| crystal | space group | method | result |
|---|---|---|---|
| Sc$_{6}$Hf$_{2}$Zr | Amm2 | PBEsol | density 5.80 g/cm³; energy above competing phases 15 meV/atom; states at Fermi level 1.53 per eV per atom |
| LuHfTaN$_{4}$ | Pnma | r2SCAN | density 11.95 g/cm³; energy above competing phases 9 meV/atom; cohesive energy 7.12 eV/atom |